Relaxed structures from a DFT study of interstitial H at the (011) twin boundary in monoclinic HfO2

They can include metastable forms and reference structures, such as a clean host or a free molecule. Learned potentials proposed many of the starting structures, and made any amorphous part.

A periodic cell (HHf108O216, charge +1), relaxed in r2SCAN:
325
Lattice="9.3556 -7.3571 0 5.9847 7.3571 0 -0.0218 0.1695 32.8333" pbc="T T T"
O 6.655 -4.254 0.135
O 11.768 -4.254 0.135
O 7.527 3.103 0.135
O 4.45 -0.758 0.26
O 9.563 -0.758 0.261
O 14.677 -0.758 0.261
Hf 3.441 1.24 0.29
Hf 8.555 1.24 0.291
Hf 13.668 1.24 0.29
O 9.152 -4.476 0.352
Hf 8.356 -2.554 0.358
O 4.91 2.881 0.352
O 10.024 2.881 0.352
Hf 4.114 4.803 0.359
Hf 9.227 4.803 0.358
O 1.566 0.801 0.909
O 6.679 0.801 0.908
O 11.793 0.801 0.909
O 7.232 -1.774 1.797
O 12.346 -1.773 1.797
O 8.104 5.583 1.797
O 8.555 -6.227 2.112
Hf 10.302 -4.819 2.15
O 4.497 -2.711 2.132
O 9.611 -2.711 2.132
O 4.313 1.13 2.111
O 9.426 1.13 2.112
Hf 6.06 2.538 2.149
Hf 11.173 2.538 2.15
O 5.369 4.646 2.132
Hf 5.609 -0.684 2.336
Hf 10.722 -0.684 2.337
Hf 6.48 6.673 2.337
O 6.919 -4.241 2.997
O 2.678 3.116 2.996
O 7.791 3.116 2.997
O 1.481 0.811 3.374
O 6.595 0.81 3.374
O 11.708 0.81 3.375
Hf 8.067 -2.604 3.644
Hf 13.18 -2.604 3.644
Hf 8.938 4.753 3.643
O 3.993 -0.678 3.885
O 9.106 -0.677 3.885
O 14.219 -0.677 3.885
O 9.203 -4.459 4.048
Hf 3.349 1.355 4.03
Hf 8.462 1.355 4.031
Hf 13.575 1.355 4.031
O 4.961 2.899 4.048
O 10.074 2.898 4.049
O 6.291 -1.718 4.155
O 11.404 -1.719 4.155
O 7.162 5.639 4.155
O 2.28 2.121 5.599
O 7.393 2.119 5.6
O 12.506 2.12 5.6
O 3.59 -2.542 5.679
O 8.703 -2.543 5.679
Hf 5.192 -1.049 5.737
Hf 10.305 -1.05 5.737
O 4.461 4.815 5.679
Hf 6.062 6.308 5.736
O 8.768 -6.37 5.833
O 4.526 0.987 5.833
O 9.639 0.987 5.834
Hf 9.844 -4.412 6.097
Hf 5.602 2.945 6.096
Hf 10.716 2.944 6.097
O 1.822 -0.461 6.649
O 12.048 -0.461 6.65
O 5.874 -2.816 6.72
O 10.988 -2.816 6.721
O 6.934 -0.461 6.652
O 6.747 4.541 6.718
Hf 2.957 1.112 7.338
Hf 8.072 1.11 7.341
Hf 13.185 1.11 7.341
O 8.281 -4.306 7.598
Hf 7.643 -2.261 7.6
Hf 12.757 -2.26 7.6
O 4.04 3.053 7.597
O 9.153 3.05 7.597
Hf 8.517 5.096 7.595
O 4.097 -0.771 7.723
O 9.21 -0.773 7.724
O 14.325 -0.771 7.722
O 10.551 -5.364 7.904
O 6.31 1.994 7.907
O 11.424 1.993 7.908
O 6.509 -1.62 9.19
O 11.624 -1.613 9.189
O 7.379 5.737 9.186
O 3.608 1.158 9.373
O 8.719 1.154 9.377
O 13.832 1.155 9.377
Hf 9.416 -4.718 9.469
O 3.669 -2.674 9.49
O 8.781 -2.674 9.496
Hf 5.176 2.642 9.469
Hf 10.288 2.636 9.472
O 4.541 4.687 9.492
Hf 4.749 -0.735 9.736
Hf 9.859 -0.735 9.739
Hf 5.616 6.624 9.738
O 6.069 -4.165 10.376
O 11.188 -4.159 10.36
O 0.773 0.84 10.437
O 5.88 0.84 10.448
O 10.995 0.839 10.448
O 6.943 3.194 10.372
Hf 7.214 -2.573 10.976
Hf 12.327 -2.565 10.975
Hf 8.083 4.789 10.961
O 3.183 -0.607 11.257
O 8.291 -0.61 11.261
O 13.409 -0.607 11.259
Hf 2.522 1.43 11.312
Hf 7.627 1.426 11.338
Hf 12.742 1.423 11.336
O 8.357 -4.437 11.418
O 4.119 2.934 11.413
O 9.23 2.923 11.416
O 5.425 -1.747 11.497
O 10.538 -1.744 11.499
O 6.301 5.619 11.502
O 10.773 -5.248 12.922
O 6.537 2.105 12.946
O 11.652 2.096 12.949
O 7.852 -2.522 13.045
O 12.976 -2.511 13.043
Hf 4.37 -0.968 13.047
O 8.739 4.839 13.029
Hf 9.464 -0.975 13.051
Hf 5.223 6.386 13.056
O 13.94 1.05 13.219
O 3.724 1.067 13.188
O 8.83 1.054 13.212
Hf 8.983 -4.383 13.44
Hf 4.764 2.986 13.428
Hf 9.885 2.959 13.428
O 1.103 -0.424 13.723
O 6.229 -0.423 13.704
O 11.336 -0.428 13.716
O 5.012 -2.73 14.11
O 10.129 -2.738 14.099
O 5.904 4.621 14.104
Hf 2.12 1.116 14.683
Hf 7.204 1.06 14.755
Hf 12.317 1.059 14.768
Hf 7.687 5.152 14.825
Hf 6.769 -2.168 14.905
Hf 11.867 -2.161 14.896
O 3.209 3.088 14.934
O 8.328 3.09 14.938
O 7.444 -4.281 14.958
O 8.492 -0.758 14.983
O 13.613 -0.766 15.003
O 3.372 -0.729 14.984
O 9.835 -5.197 15.301
O 10.691 2.148 15.316
O 5.577 2.152 15.315
O 0.962 -0.387 16.123
O 6.099 -0.459 16.168
O 11.215 -0.468 16.186
Hf 8.689 -4.428 16.744
O 7.822 -2.518 16.741
Hf 4.425 2.911 16.744
Hf 9.554 2.957 16.739
O 8.659 4.881 16.729
O 12.917 -2.535 16.752
Hf 4.252 -0.872 16.826
Hf 9.337 -0.873 16.821
O 3.183 1.134 16.838
O 8.327 1.137 16.83
Hf 14.341 -0.946 16.882
H 1.506 -0.404 16.913
O 13.448 1.116 16.855
O 5.169 -2.751 17.028
O 10.29 -2.757 17.036
O 6.053 4.64 17.05
O 9.822 -5.226 18.24
O 5.559 2.118 18.223
O 10.669 2.114 18.216
Hf 6.627 -2.377 18.508
Hf 11.694 -2.388 18.526
O 7.408 -4.338 18.631
O 8.144 -0.86 18.579
O 13.219 -0.878 18.596
O 3.004 -0.828 18.577
O 8.289 3.016 18.626
Hf 7.5 4.953 18.553
Hf 7.193 1.044 18.73
Hf 12.288 1.051 18.735
O 3.17 3.018 18.662
Hf 2.104 1.109 18.815
O 6.485 6.813 18.817
O 5.635 -0.542 18.902
O 10.749 -0.546 18.93
O 5.061 -2.923 19.755
O 10.178 -2.935 19.79
O 5.949 4.437 19.785
Hf 8.936 -4.496 20.1
Hf 4.725 2.871 20.119
Hf 9.831 2.858 20.099
O 3.617 0.985 20.326
O 8.713 0.976 20.29
O 13.825 0.97 20.282
Hf 4.229 -1.08 20.406
Hf 9.328 -1.075 20.413
Hf 5.093 6.287 20.41
O 7.774 -2.522 20.497
O 12.91 -2.515 20.515
O 8.652 4.843 20.497
O 10.565 -5.691 20.627
O 6.345 1.687 20.593
O 11.454 1.69 20.596
O 5.533 -1.401 21.916
O 10.646 -1.397 21.922
O 6.412 5.975 21.911
O 8.273 -4.489 22.1
O 4.036 2.877 22.111
O 9.147 2.876 22.096
Hf 2.471 1.415 22.226
Hf 7.579 1.417 22.197
Hf 12.688 1.414 22.201
O 3.144 -0.603 22.295
O 8.253 -0.599 22.29
O 13.374 -0.595 22.289
Hf 7.135 -2.559 22.516
Hf 12.247 -2.553 22.52
Hf 8.008 4.804 22.519
O 5.889 -4.104 22.898
O 11.005 -4.103 22.905
O 6.761 3.257 22.893
O 0.834 0.88 23.34
O 5.941 0.883 23.317
O 11.054 0.882 23.319
Hf 4.712 -0.668 23.757
Hf 9.821 -0.667 23.756
Hf 5.58 6.692 23.758
O 3.6 -2.626 23.965
O 8.713 -2.625 23.963
O 4.473 4.736 23.966
Hf 9.38 -4.651 24.069
Hf 5.142 2.71 24.066
Hf 10.251 2.706 24.065
O 3.579 1.25 24.163
O 8.69 1.249 24.158
O 13.802 1.249 24.16
O 6.345 -1.778 24.328
O 11.459 -1.772 24.333
O 7.213 5.576 24.328
O 10.638 -5.033 25.607
O 6.396 2.321 25.604
O 11.507 2.319 25.604
O 4.044 -0.703 25.773
O 9.158 -0.703 25.774
O 14.272 -0.702 25.775
Hf 7.597 -2.162 25.891
Hf 12.711 -2.161 25.893
Hf 8.468 5.195 25.891
O 8.267 -4.188 25.968
O 4.026 3.17 25.968
O 9.138 3.168 25.968
Hf 2.912 1.209 26.198
Hf 8.027 1.208 26.195
Hf 13.139 1.209 26.196
O 1.679 -0.337 26.619
O 6.792 -0.337 26.619
O 11.908 -0.336 26.624
O 5.968 -2.71 27.031
O 11.082 -2.71 27.034
O 6.84 4.647 27.032
Hf 9.84 -4.259 27.434
Hf 5.599 3.098 27.433
Hf 10.711 3.098 27.433
O 8.726 -6.216 27.645
O 4.484 1.14 27.645
O 9.598 1.14 27.645
O 3.586 -2.329 27.835
O 8.699 -2.33 27.835
Hf 5.16 -0.876 27.757
Hf 10.273 -0.876 27.758
O 4.458 5.028 27.836
Hf 6.031 6.482 27.758
O 2.098 1.955 28.014
O 7.212 1.955 28.012
O 12.326 1.957 28.013
O 6.403 -1.162 29.336
O 11.517 -1.162 29.338
O 7.275 6.196 29.337
O 9.199 -4.295 29.434
O 4.957 3.061 29.433
O 10.07 3.062 29.432
Hf 7.643 -5.742 29.542
Hf 3.402 1.615 29.542
Hf 8.515 1.615 29.541
O 4.031 -0.437 29.642
O 9.144 -0.437 29.643
O 14.258 -0.437 29.643
Hf 8.032 -2.331 29.855
Hf 13.145 -2.331 29.855
Hf 8.903 5.026 29.854
O 6.814 -3.898 30.208
O 11.928 -3.898 30.208
O 7.685 3.459 30.207
O 1.956 1.076 30.986
O 7.068 1.076 30.985
O 12.182 1.076 30.985
Hf 5.559 -0.506 31.202
Hf 10.672 -0.506 31.202
Hf 6.43 6.851 31.202
O 4.47 -2.485 31.303
O 9.583 -2.485 31.304
O 5.341 4.872 31.303
O 8.82 -5.961 31.358
Hf 10.359 -4.451 31.442
O 4.578 1.396 31.358
O 9.691 1.396 31.358
Hf 6.117 2.906 31.442
Hf 11.23 2.906 31.442
O 7.188 -1.576 31.717
O 12.302 -1.576 31.717
O 8.06 5.781 31.717

A periodic cell (HHf108O216, charge +1), relaxed in r2SCAN:
325
Lattice="9.3556 -7.3571 0 5.9847 7.3571 0 -0.0218 0.1695 32.8333" pbc="T T T"
O 9.601 -6.751 0.234
O 5.359 0.606 0.234
O 10.473 0.606 0.235
O 5.91 -1.969 1.12
O 11.023 -1.969 1.12
O 6.781 5.389 1.119
O 2.988 0.939 1.434
O 8.102 0.938 1.434
O 13.215 0.939 1.434
Hf 8.979 -5.013 1.471
O 8.288 -2.905 1.457
Hf 4.737 2.344 1.471
Hf 9.851 2.343 1.471
O 4.045 4.452 1.457
O 9.159 4.451 1.456
Hf 4.286 -0.876 1.658
Hf 9.4 -0.877 1.659
Hf 14.513 -0.877 1.658
O 10.707 -4.433 2.323
O 6.465 2.924 2.322
O 11.578 2.924 2.323
O 9.511 -6.739 2.699
O 5.269 0.618 2.699
O 10.383 0.618 2.7
Hf 6.741 -2.797 2.967
Hf 11.854 -2.797 2.967
Hf 7.612 4.561 2.965
O 2.667 -0.87 3.207
O 7.781 -0.869 3.209
O 12.894 -0.869 3.208
O 7.877 -4.65 3.374
Hf 2.022 1.163 3.353
Hf 7.137 1.164 3.353
Hf 12.25 1.164 3.354
O 3.635 2.707 3.373
O 8.748 2.706 3.375
O 4.966 -1.91 3.48
O 10.079 -1.91 3.481
O 5.837 5.448 3.479
O 10.304 -5.43 4.924
O 6.065 1.927 4.923
O 11.178 1.928 4.925
O 7.372 -2.733 5.006
O 12.487 -2.732 5.005
O 8.247 4.625 5.003
Hf 3.863 -1.241 5.058
Hf 8.975 -1.242 5.06
Hf 14.089 -1.242 5.058
O 3.195 0.795 5.157
O 8.311 0.795 5.161
O 13.424 0.796 5.16
Hf 8.514 -4.602 5.421
Hf 4.274 2.753 5.419
Hf 9.387 2.754 5.421
O 4.545 -3.006 6.046
O 9.658 -3.007 6.045
O 5.603 -0.653 5.98
O 10.716 -0.651 5.979
O 5.418 4.349 6.039
O 6.475 6.705 5.975
Hf 1.624 0.92 6.661
Hf 6.74 0.92 6.664
Hf 11.854 0.92 6.664
O 6.952 -4.492 6.926
Hf 11.424 -2.45 6.926
Hf 6.311 -2.45 6.928
O 2.707 2.861 6.92
O 7.824 2.862 6.923
Hf 7.185 4.906 6.921
O 2.767 -0.961 7.048
O 12.991 -0.96 7.05
O 7.879 -0.964 7.052
O 9.221 -5.55 7.235
O 4.976 1.802 7.227
O 10.097 1.809 7.235
O 5.169 -1.813 8.523
O 10.288 -1.808 8.518
O 6.037 5.541 8.505
O 2.271 0.964 8.7
O 7.392 0.965 8.699
O 12.496 0.972 8.704
Hf 8.081 -4.905 8.795
O 7.441 -2.859 8.829
O 12.557 -2.865 8.82
Hf 3.833 2.446 8.787
Hf 8.958 2.45 8.795
O 8.323 4.497 8.823
Hf 3.411 -0.918 9.06
Hf 8.53 -0.925 9.067
Hf 13.635 -0.923 9.062
O 9.85 -4.351 9.701
O 5.609 2.998 9.673
O 10.713 3.018 9.718
O 8.784 -6.705 9.768
O 4.553 0.654 9.762
O 9.667 0.65 9.773
Hf 5.876 -2.752 10.309
Hf 10.998 -2.759 10.309
Hf 6.728 4.583 10.282
O 1.807 -0.811 10.557
O 6.959 -0.789 10.606
O 12.07 -0.801 10.586
Hf 6.3 1.246 10.646
Hf 1.171 1.246 10.658
Hf 11.414 1.236 10.663
O 2.787 2.729 10.741
O 7.901 2.735 10.736
O 7.023 -4.611 10.752
O 9.2 -1.941 10.824
O 4.955 5.419 10.817
O 4.104 -1.878 10.859
O 9.434 -5.451 12.268
Hf 2.884 -1.209 12.332
O 5.244 1.932 12.262
O 10.326 1.908 12.268
O 6.497 -2.688 12.39
O 11.64 -2.72 12.374
Hf 8.151 -1.17 12.384
Hf 13.245 -1.176 12.378
O 7.375 4.636 12.359
O 2.365 0.844 12.515
O 7.522 0.876 12.547
O 12.613 0.86 12.54
Hf 8.571 2.798 12.748
Hf 7.667 -4.578 12.764
Hf 3.439 2.771 12.756
O 10.016 -0.628 13.032
O 5.767 6.725 13.042
O 4.758 -0.54 13.132
O 8.794 -2.923 13.434
O 4.564 4.417 13.418
O 9.682 4.435 13.414
H 4.358 -0.395 14.058
Hf 0.758 0.87 14.084
Hf 10.993 0.851 14.083
Hf 6.052 1.023 14.122
O 6.114 -4.469 14.288
O 11.247 -4.486 14.277
Hf 5.46 -2.432 14.261
Hf 10.553 -2.368 14.256
O 2.053 -0.955 14.314
O 12.285 -0.958 14.313
O 7.124 -0.927 14.303
O 7.016 2.911 14.292
Hf 6.263 5.025 14.295
O 8.491 -5.398 14.626
O 4.294 1.94 14.617
O 9.37 1.953 14.621
O 4.733 -0.661 15.478
O 9.898 -0.642 15.487
O 5.66 6.746 15.503
Hf 7.374 -4.628 16.079
O 6.545 -2.707 16.072
O 11.673 -2.718 16.07
Hf 8.036 -1.073 16.133
Hf 13.144 -1.064 16.149
O 7.036 0.956 16.136
Hf 3.134 2.718 16.054
Hf 8.311 2.775 16.089
O 7.425 4.661 16.081
Hf 2.884 -1.087 16.174
O 1.923 0.923 16.162
O 12.137 0.932 16.158
O 3.923 -2.971 16.317
O 9.037 -2.938 16.303
O 4.829 4.434 16.263
O 8.505 -5.439 17.541
O 4.275 1.93 17.531
O 9.382 1.912 17.551
Hf 5.334 -2.566 17.845
Hf 10.443 -2.573 17.825
Hf 6.194 4.784 17.836
O 11.225 -4.538 17.946
O 1.727 -1.055 17.921
O 11.968 -1.056 17.899
O 6.857 -1.037 17.887
O 6.113 -4.534 17.956
O 6.996 2.827 17.951
Hf 11.008 0.845 18.072
Hf 0.772 0.851 18.068
Hf 5.895 0.865 18.069
O 4.35 -0.738 18.229
O 9.476 -0.739 18.246
O 14.578 -0.74 18.244
O 4.624 4.236 19.047
O 8.87 -3.119 19.055
O 9.745 4.239 19.062
Hf 7.654 -4.687 19.42
Hf 3.404 2.668 19.413
Hf 8.527 2.669 19.429
O 2.304 0.78 19.614
O 7.417 0.783 19.616
O 12.531 0.778 19.615
Hf 2.924 -1.272 19.732
Hf 8.044 -1.27 19.722
Hf 13.15 -1.274 19.727
O 6.479 -2.706 19.813
O 11.594 -2.719 19.818
O 7.356 4.637 19.828
O 9.282 -5.862 19.917
O 5.04 1.495 19.913
O 10.155 1.494 19.923
O 4.232 -1.603 21.24
O 9.343 -1.606 21.238
O 5.1 5.746 21.238
O 6.976 -4.676 21.416
O 2.735 2.676 21.417
O 7.848 2.673 21.425
Hf 1.165 1.219 21.52
Hf 6.276 1.217 21.52
Hf 11.392 1.219 21.522
O 1.842 -0.796 21.61
O 6.957 -0.797 21.609
O 12.068 -0.798 21.61
Hf 5.838 -2.752 21.836
Hf 10.95 -2.754 21.834
Hf 6.707 4.602 21.839
O 9.706 -4.302 22.221
O 5.463 3.054 22.221
O 10.578 3.057 22.223
O 8.88 -6.675 22.634
O 4.638 0.682 22.636
O 9.753 0.682 22.639
Hf 3.407 -0.866 23.077
Hf 8.521 -0.866 23.075
Hf 13.633 -0.867 23.075
O 7.413 -2.823 23.286
O 12.526 -2.824 23.286
O 8.285 4.535 23.288
Hf 8.08 -4.849 23.383
Hf 3.836 2.508 23.383
Hf 8.951 2.507 23.384
O 2.273 1.051 23.48
O 7.387 1.05 23.481
O 12.502 1.052 23.48
O 5.045 -1.972 23.649
O 10.157 -1.974 23.649
O 5.915 5.385 23.651
O 9.33 -5.237 24.925
O 5.087 2.12 24.925
O 10.202 2.121 24.927
O 2.74 -0.9 25.095
O 7.853 -0.901 25.094
O 12.966 -0.901 25.093
Hf 6.292 -2.36 25.211
Hf 11.405 -2.36 25.21
Hf 7.163 4.998 25.212
O 6.961 -4.386 25.289
O 2.719 2.971 25.289
O 7.832 2.971 25.29
Hf 1.608 1.012 25.515
Hf 6.721 1.011 25.515
Hf 11.835 1.011 25.515
O 5.488 -0.534 25.943
O 10.602 -0.534 25.942
O 6.36 6.823 25.944
O 4.661 -2.907 26.353
O 9.775 -2.907 26.353
O 5.533 4.45 26.353
Hf 8.533 -4.457 26.754
Hf 4.29 2.901 26.753
Hf 9.404 2.9 26.754
O 3.176 0.943 26.967
O 8.29 0.943 26.967
O 13.403 0.943 26.967
Hf 3.853 -1.072 27.077
Hf 8.966 -1.072 27.077
Hf 14.079 -1.072 27.077
O 7.393 -2.526 27.158
O 12.506 -2.526 27.158
O 8.264 4.831 27.158
O 10.146 -5.598 27.335
O 5.904 1.759 27.335
O 11.018 1.758 27.335
O 5.093 -1.355 28.66
O 10.206 -1.355 28.66
O 5.964 6.002 28.66
O 7.889 -4.493 28.755
O 3.647 2.865 28.755
O 8.76 2.864 28.755
Hf 2.09 1.419 28.863
Hf 7.204 1.419 28.863
Hf 12.317 1.419 28.863
O 2.719 -0.633 28.965
O 7.832 -0.633 28.965
O 12.946 -0.633 28.965
Hf 6.72 -2.526 29.175
Hf 11.834 -2.526 29.174
Hf 7.591 4.832 29.175
O 5.503 -4.094 29.532
O 10.616 -4.094 29.531
O 6.374 3.263 29.531
O 0.647 0.882 30.315
O 5.76 0.882 30.315
O 10.874 0.882 30.316
Hf 4.244 -0.702 30.525
Hf 9.358 -0.702 30.524
Hf 14.471 -0.702 30.524
O 8.269 -2.679 30.626
O 4.027 4.679 30.626
O 9.141 4.678 30.626
O 3.267 1.2 30.68
O 8.381 1.2 30.68
O 13.494 1.2 30.68
Hf 9.044 -4.645 30.763
Hf 4.802 2.712 30.763
Hf 9.915 2.712 30.763
O 5.873 -1.772 31.04
O 10.987 -1.772 31.039
O 6.745 5.585 31.039
O 10.427 -4.279 32.294
O 6.185 3.078 32.294
O 11.298 3.078 32.295
O 3.11 -0.783 32.419
O 8.223 -0.783 32.419
O 13.336 -0.783 32.419
Hf 2.099 1.215 32.442
Hf 7.212 1.215 32.442
Hf 12.325 1.215 32.442
O 7.811 -4.5 32.505
Hf 7.015 -2.578 32.515
Hf 12.128 -2.579 32.515
O 3.569 2.857 32.505
O 8.682 2.856 32.505
Hf 7.887 4.778 32.514
